CH3 on H-covered Ru(0001) (θ_H = 1 ML, fcc hollows), coverage 0.99 × 10¹⁴ cm⁻², molecular state by r2SCAN+rVV10 (remark: at best metastable, as a reacted form is lower in r2SCAN+rVV10) → length of the shortest adsorbate-to-surface C-Ru bond 2.21 angstrom, largest Δd(C-H) on adsorption 0.010 angstrom